Calculations on K2CoInH6 [Fm-3m] with r²SCAN yield a ΔE$_f$ of -0.14 eV per atom.
Calculations on monoclinic Be1 F4 Sn1 [C2/c, no. 15] with r2SCAN+rVV10 yield a ΔE$_f$ of -2.88 eV per atom.
With r2SCAN+rVV10, we obtain for NaNbS2 [R3m] a ΔE$_f$ of -1.45 eV per atom.
With GGA-PBEsol, we obtain for tetragonal Pb1 Pd1 Rh1 Sc1 [I$\bar{4}$m2, no. 119] a ΔE$_f$ of -0.60 eV per atom.